DFT results

Compound; Space group; System; Functional; Remark; Result
homonuclear pair of neutral indium atoms in isolation; -; lowest state found, E(AB) − E(A) − E(B); scalar-relativistic PBE0; not checked against measurements; "interaction potential at an internuclear distance of 2.4 Å -0.572 eV; interaction potential at an internuclear distance of 2.6 Å -1.003 eV"
amorphous SiO2 with 4.1 OH/nm²; -; band of the O-H stretch of OH bonded to Si (one mode per cell) at the reacting site after the step O-H* + SiH3(NiPr2) → O-SiH3* + HNiPr2, slab model with a cell area of 1.5 nm²; rev-vdW-DF2; "such values missed their lab check in r2SCAN+rVV10; one small patch, and a learned potential made the glass; the product may have lower forms"; vibrational frequency in the harmonic approximation 3598 1/cm
orthorhombic Ni5Al3; Cmmm; 0.2 at.% Al excess, a < b; RPBE + dilute-defect thermodynamics; "the same calculation in r2SCAN missed its lab check on diffusion in compounds; a lower path may exist; a lower form of the defect may exist"; Q_eff ∥ b (300 °C, Ni antisite-vacancy pair, formation + migration) 4.26 eV
intermediate in the aqueous cleavage of the Si-O bond of Si(OH)-O at a corner of the prism Si6O9, on the edge between its two triangles, whose other corners bear H (a cluster model of SiO2) by F⁻; -; "3 further explicit waters, etchant at 1 mol/L, associative path; at this point: adduct"; B3LYP-D4/C-PCM; -; "r(Si–O_leaving) 1.679 Å; Si-F bond length (entering group) 1.736 Å; angle between the newly bound group and the leaving group at the reaction center 89 deg"